DFT results

Crystal	Space group	Method	Result	experiment
MnS2	Fd-3m	PBEsol	electronic density of states near the Fermi level (within about 0.4 eV) 0.397 states/eV per atom; maximum spin magnetic moment on a single atom 2.700 Bohr magnetons	MnS2 (pyrite, Pa-3): ordered moment 5 μB (for Mn)
Y2HfB6	R-3m	PBE	electronic density of states near the Fermi level (within about 0.4 eV) 0.263 states/eV per atom	-